SnIrTh (space group P-62m) (element: Ir) was studied in r2SCAN, initial state alone, where its mean initial-state E<sub>B</sub>(Ir 4f7/2) equals 59.92 eV and its maximum Ir 4f7/2 BE difference between sites (initial-state estimate) equals 0.38 eV.
Within r2SCAN, initial state alone, Ir<sub>2</sub>TiLi (space group P4/mmm) (element: Ir) is found to have a mean initial-state E<sub>B</sub>(Ir 4f7/2) of 59.59 eV and a maximum Ir 4f7/2 BE difference between sites (initial-state estimate) of 0.00 eV.